Relaxed structures from a DFT study of one impact of a neutral 15 eV Ar atom on bare TiN(100); incident along the normal, on a line that passes 1.08 Å from N at the top and 1.12 Å from Ti 0.2 Å below the top

They can include metastable forms, forms that only their symmetry keeps from distorting, and reference structures, such as a clean host or a free molecule. Many lattices were held, and may come from another functional. Learned potentials proposed many of the starting structures, and made any amorphous part.

A slab (100 N and 100 Ti atoms), relaxed in r2SCAN with the first 40 atoms held:
200
Lattice="12.673 4.2243 0 -4.2243 12.673 0 0 0 22.5" pbc="T T F"
N 0 0 2
Ti 0 2.112 2
N 2.112 2.112 2
Ti 4.224 2.112 2
N 6.337 2.112 2
N 0 4.224 2
Ti 2.112 4.224 2
N 4.224 4.224 2
Ti 6.337 4.224 2
N 8.449 4.224 2
Ti 10.561 4.224 2
N -2.112 6.337 2
Ti 0 6.336 2
N 2.112 6.337 2
Ti 4.224 6.336 2
N 6.337 6.337 2
Ti 8.449 6.336 2
N 10.561 6.337 2
Ti -2.112 8.449 2
N 0 8.449 2
Ti 2.112 8.449 2
N 4.224 8.449 2
Ti 6.337 8.449 2
N 8.449 8.449 2
Ti 10.561 8.449 2
N -2.112 10.561 2
Ti 0 10.561 2
N 2.112 10.561 2
Ti 4.224 10.561 2
N 6.336 10.561 2
Ti 8.449 10.561 2
Ti -2.112 12.673 2
N 0 12.673 2
Ti 2.112 12.673 2
N 4.224 12.673 2
Ti 6.336 12.673 2
N 8.449 12.673 2
Ti 4.224 14.785 2
N 6.336 14.785 2
Ti 8.449 14.785 2
N 0 2.112 4.032
N 4.225 2.112 4.032
N 2.112 4.224 4.032
N 6.337 4.224 4.032
N 10.561 4.224 4.032
N 0 6.336 4.032
N 4.225 6.336 4.032
N 8.449 6.336 4.032
N -2.112 8.449 4.032
N 2.112 8.449 4.032
N 6.337 8.449 4.032
N 10.561 8.449 4.032
N 0 10.561 4.032
N 4.225 10.561 4.032
N 8.449 10.561 4.032
N -2.112 12.673 4.032
N 2.112 12.673 4.032
N 6.337 12.673 4.032
N 4.225 14.785 4.032
N 8.449 14.785 4.032
Ti 0 0 4.072
Ti 2.112 2.112 4.072
Ti 6.337 2.112 4.072
Ti 0 4.224 4.072
Ti 4.225 4.224 4.072
Ti 8.449 4.224 4.072
Ti -2.112 6.336 4.072
Ti 2.112 6.336 4.072
Ti 6.337 6.336 4.072
Ti 10.561 6.336 4.072
Ti 0 8.449 4.072
Ti 4.225 8.449 4.072
Ti 8.449 8.449 4.072
Ti -2.112 10.561 4.072
Ti 2.112 10.561 4.072
Ti 6.337 10.561 4.072
Ti 0 12.673 4.072
Ti 4.225 12.673 4.072
Ti 8.449 12.673 4.072
Ti 6.337 14.785 4.072
N 0 0 6.169
Ti 0 2.112 6.191
N 2.112 2.112 6.169
Ti 4.225 2.112 6.191
N 6.337 2.112 6.169
N 0 4.224 6.169
Ti 2.112 4.224 6.191
N 4.225 4.224 6.169
Ti 6.337 4.224 6.191
N 8.449 4.224 6.169
Ti 10.561 4.224 6.191
N -2.112 6.336 6.169
Ti 0 6.336 6.191
N 2.112 6.336 6.169
Ti 4.225 6.336 6.191
N 6.337 6.336 6.169
Ti 8.449 6.336 6.191
N 10.561 6.336 6.169
Ti -2.112 8.449 6.191
N 0 8.449 6.169
Ti 2.112 8.449 6.191
N 4.225 8.449 6.169
Ti 6.337 8.449 6.191
N 8.449 8.449 6.169
Ti 10.561 8.449 6.191
N -2.112 10.561 6.169
Ti 0 10.561 6.191
N 2.112 10.561 6.169
Ti 4.225 10.561 6.191
N 6.337 10.561 6.169
Ti 8.449 10.561 6.191
Ti -2.112 12.673 6.191
N 0 12.673 6.169
Ti 2.112 12.673 6.191
N 4.225 12.673 6.169
Ti 6.337 12.673 6.191
N 8.449 12.673 6.169
Ti 4.225 14.785 6.191
N 6.337 14.785 6.169
Ti 8.449 14.785 6.191
Ti 0 0 8.277
N 0 2.112 8.288
Ti 2.112 2.112 8.277
N 4.225 2.112 8.288
Ti 6.337 2.112 8.277
Ti 0 4.224 8.277
N 2.112 4.224 8.288
Ti 4.225 4.224 8.277
N 6.337 4.224 8.288
Ti 8.449 4.224 8.277
N 10.561 4.224 8.288
Ti -2.112 6.336 8.276
N 0 6.336 8.288
Ti 2.112 6.336 8.277
N 4.225 6.336 8.288
Ti 6.337 6.336 8.277
N 8.449 6.336 8.288
Ti 10.561 6.336 8.277
N -2.112 8.449 8.288
Ti 0 8.449 8.276
N 2.112 8.449 8.288
Ti 4.225 8.449 8.276
N 6.337 8.449 8.288
Ti 8.449 8.449 8.276
N 10.561 8.449 8.288
Ti -2.112 10.561 8.276
N 0 10.561 8.288
Ti 2.112 10.561 8.276
N 4.225 10.561 8.288
Ti 6.337 10.561 8.276
N 8.449 10.561 8.288
N -2.112 12.673 8.288
Ti 0 12.673 8.277
N 2.112 12.673 8.288
Ti 4.225 12.673 8.276
N 6.337 12.673 8.288
Ti 8.449 12.673 8.276
N 4.225 14.785 8.288
Ti 6.337 14.785 8.277
N 8.449 14.785 8.288
Ti 0 2.112 10.275
Ti 4.225 2.112 10.275
Ti 2.112 4.224 10.275
Ti 6.337 4.224 10.275
Ti 10.561 4.224 10.275
Ti 0 6.336 10.275
Ti 4.225 6.336 10.275
Ti 8.449 6.336 10.275
Ti -2.112 8.449 10.275
Ti 2.112 8.449 10.275
Ti 6.337 8.449 10.275
Ti 10.561 8.449 10.275
Ti 0 10.561 10.275
Ti 4.225 10.561 10.275
Ti 8.449 10.561 10.275
Ti -2.112 12.673 10.275
Ti 2.112 12.673 10.275
Ti 6.337 12.673 10.275
Ti 4.225 14.785 10.275
Ti 8.449 14.785 10.275
N 0 0 10.452
N 2.112 2.112 10.452
N 6.337 2.112 10.452
N 0 4.224 10.452
N 4.225 4.224 10.452
N 8.449 4.224 10.452
N -2.112 6.336 10.452
N 2.112 6.336 10.452
N 6.337 6.336 10.452
N 10.561 6.336 10.452
N 0 8.449 10.452
N 4.225 8.449 10.452
N 8.449 8.449 10.452
N -2.112 10.561 10.452
N 2.112 10.561 10.452
N 6.337 10.561 10.452
N 0 12.673 10.452
N 4.225 12.673 10.452
N 8.449 12.673 10.452
N 6.337 14.785 10.452
